Computed values

CuSO4, neutral vacant oxygen site (Va_{O}) (2-fold site) in a sheet, simulation box of 24 atoms
functional: DFT (PBEsol)
remark: doubtful
net μ_spin per cell: 4 μB

monoclinic Cs2BeO2 in C2/m, #12, neutral interstitial hydrogen atom (H_{i}), simulation box of 30 atoms
functional: DFT (r2SCAN)
net μ_spin per cell: 0.926 μB
highest spin moment of any atom: 0.044 μB

rhombohedral HfSeH2 in R3m, #160, neutral vacant hafnium site (Va_{Hf}), simulation box of 32 atoms
functional: N12
remark: doubtful
net μ_spin per cell: 0.444 μB
highest spin moment of any atom: 0.115 μB

monoclinic In4Ga2AlP7 in Cm, #8, neutral antisite aluminum on the phosphorus sublattice (Al_{P}) (site 3 of 7), simulation box of 42 atoms
functional: DD-r2SCANH
remark: doubtful
net μ_spin per cell: 2 μB

CmO2 in Fm-3m, Y substituting for Cm, 1 in 8
functional: LDA+U
net μ_spin per cell: 41 μB
highest spin moment of any atom: 6.018 μB

ilmenite-type LiNbO3 in R-3, #148, cobalt-for-lithium substitution (Co_{Li}), 12.5% Co doping
functional: v2-sregTM
net μ_spin per cell: 1.998 μB
highest spin moment of any atom: 1.997 μB

SrTiVO5 in C2/c, Rb substituting for Sr, 1 in 4
functional: AM05
net μ_spin per cell: 2.999 μB

NiWO4 in P2/c, P substituting for O (next to 1 Ni and 2 W), 1 in 16
functional: optPBE-vdW
remark: not the ground state
net μ_spin per cell: 6.92 μB
highest spin moment of any atom: 1.428 μB

InCrS3, chlorine-for-sulfur substitution (Cl_{S}) (next to 1 Cr and 2 In) in a sheet, sublattice concentration 1/12
functional: DFT (PBEsol)
net μ_spin per cell: 13 μB
highest spin moment of any atom: 3.195 μB

RaSr2S3 in P-3m1, neutral Ra vacancy, 24-atom cell
functional: DSH
remark: doubtful
net μ_spin per cell: 2 μB

cubic Cs2RbGaF6 in Fm-3m, #225, selenium-for-fluorine substitution (Se_{F}), sublattice concentration 1/18
functional: DFT (PBEsol)
net μ_spin per cell: 1 μB
highest spin moment of any atom: 0.585 μB

trigonal RbNaIrF6 in P312, #149, neutral sodium self-interstitial (Na_{i}), simulation box of 27 atoms
functional: DFT (PBEsol)
net μ_spin per cell: 2 μB
highest spin moment of any atom: 0.382 μB

orthorhombic Na4AuCoO5 in Cmcm, #63, neutral vacant oxygen site (Va_{O}) (3-fold site), simulation box of 44 atoms
functional: DFT (PBEsol)
net μ_spin per cell: 12 μB
highest spin moment of any atom: 2.621 μB

rhombohedral Na2LiRhCl6 in R3, #146, neutral vacant sodium site (Va_{Na}) (site 1 of 2), simulation box of 30 atoms
functional: optB88-vdW
net μ_spin per cell: 1 μB
highest spin moment of any atom: 0.316 μB

delafossite AgGaO2 in R-3m, #166, iron-for-gallium substitution (Fe_{Ga}), sublattice concentration 1/13
functional: BLYP
net μ_spin per cell: 5 μB
highest spin moment of any atom: 3.943 μB

chalcopyrite MgSiP2 in I-42d, #122, yttrium-for-magnesium substitution (Y_{Mg}), sublattice concentration 1/10
functional: mTASK
remark: doubtful
net μ_spin per cell: 0.333 μB
highest spin moment of any atom: 0.042 μB

orthorhombic MgScTaO5 in Amm2, #38, nitrogen-for-oxygen substitution (N_{O}) (site 2 of 6), sublattice concentration 1/30
functional: DFT (r2SCAN)
net μ_spin per cell: 1 μB
highest spin moment of any atom: 0.625 μB

monoclinic Sr2GeO4 in P21/c, #14, hydrogen-for-oxygen substitution (H_{O}) (site 3 of 4), sublattice concentration 1/16
functional: DFT (PBEsol)
net μ_spin per cell: 1 μB
highest spin moment of any atom: 0.141 μB

K4H2ClBr in P2/m, neutral F interstitial, 32-atom cell
functional: DFT (r2SCAN)
net μ_spin per cell: 1 μB

scheelite-type UGeO4, neutral vacant germanium site (Va_{Ge}), simulation box of 24 atoms
functional: MVS
net μ_spin per cell: 4 μB
highest spin moment of any atom: 1.077 μB

monoclinic Cr2Si2O7 in C2/m, #12, neutral vacant oxygen site (Va_{O}) (site 3 of 3), simulation box of 33 atoms
functional: r2SCAN+rVV10
remark: not the ground state
net μ_spin per cell: 18 μB
highest spin moment of any atom: 2.755 μB

K8BC7 in P1, middle pair
functional: DFT (PBEsol)
net μ_spin per cell: 2 μB
highest spin moment of any atom: 0.168 μB
pair binding energy (negative = bound): -0.007 eV

rhombohedral ScZn3InO6 in R3m, #160, gold-for-zinc substitution (Au_{Zn}) (site 3 of 3), sublattice concentration 1/9
functional: DFT (LDA)
net μ_spin per cell: 0.996 μB
highest spin moment of any atom: 0.418 μB

monoclinic H4FeO2Br2 in C2/m, #12, neutral vacant oxygen site (Va_{O}), simulation box of 36 atoms
functional: DFT (r2SCAN)
net μ_spin per cell: 16 μB
highest spin moment of any atom: 3.517 μB